r²SCAN+rVV10 run on TaWSe2S2, freestanding sheet (remark: doubtful: it includes the strain energy of another functional's geometry) finished: enthalpy of formation = -0.85 eV/atom
PBEsol run on TiTaSi2 (R-3m) finished: enthalpy of formation = -0.31 eV/atom
LDA run on Pb2ZrTiO6 (R3m) finished: enthalpy of formation = -2.75 eV/atom
PET-OMAD-S (machine-learned potential) run on Ga4NAs2Sb (Pmm2) finished: enthalpy of formation = -0.09 eV/atom
PET-OMat-S (machine-learned potential) run on stannite Cu2ZnGeSe4 (I-42m) finished: enthalpy of formation = -0.36 eV/atom
PBEsol+D3 run on In2PBr (R3m) finished: enthalpy of formation = -0.24 eV/atom
PBE+U run on Lu3Gd2Si3 (P6_3/mcm) finished: enthalpy of formation = -0.64 eV/atom
PBEsol run on perovskite BaSnO3, starting from the Pm-3m structure finished: enthalpy of formation = -2.31 eV/atom
PBE run on Ga3NPAs (P3m1) (remark: doubtful: it includes the strain energy of another functional's geometry) finished: enthalpy of formation = -0.13 eV/atom
SevenNet-0 (machine-learned potential) run on ZrWC2 (P-6m2) finished: enthalpy of formation = -0.17 eV/atom
optB88-vdW run on AgSbHf2O6 (R3) (remark: doubtful: it relaxed to a cell whose proportions differ from the given one's by over 8%) finished: enthalpy of formation = -2.59 eV/atom
r2SCAN run on ordered HgS0.8Se0.2 (I-4m2) finished: enthalpy of formation = -0.20 eV/atom